Within HSE06, MnSi2 in P6222 is found to have a heat of formation of 0.22 eV atom⁻¹.
Sr3BaS4 in Cmmm was studied in GGA-PBEsol, where its compression modulus equals 51 GPa.
Within r²SCAN, Pt2AgAu in P2/m is found to have an average distance from the Pt site to its 12 nearest neighbors of 2.837 Å.
Within GAM, AgCdCuS4Sn in I-4 is found to have an electron effective mass of 0.11 mₑ.